First-principles data

hydroxylated (0001) slab of wurtzite ZnO (bridging OH: 5.6 nm⁻²), surface Zn atom (bonded to 3 O, and to F of the adsorbate; 1.4 Å below the adsorbate-free surface's top heavy atom) beside reacted ClF3 (split into ClF2 (on O and Zn) and F (on Zn)), adsorbed at a surface density of 0.92 × 10¹⁴ per cm² by HSE06 ΔSCF on r2SCAN+rVV10 geometries (remark: its lab check passed, but had no case like this; the slab has an unscreened polarization field; the slab's own field lowers the top's lines by roughly 0.2 eV against the substrate's; other products may be lower) -> binding energy offset of the zinc 2p3/2 photoemission peak from the substrate's own peak 0.46 eV